Pt4Ni5, (100) film, about 8 Å thick ({110} on the underlying cubic axes)
functional: PBEsol
calculated band gap: 0.00 eV